formula  symmetry  functional  formation energy [eV/atom]
double perovskite FeSr2SbO6  P21/c  r2SCAN+U  -2.46
rhombohedral AlFe3C  R-3m  r²SCAN  -0.03